Q: What does HSE06+D3 give for KSbI4 (C2/m) (+1.5% biaxial strain in the (100) plane, other dimensions held)?
A: The theoretical VBM–CBM gap is 2.01 eV.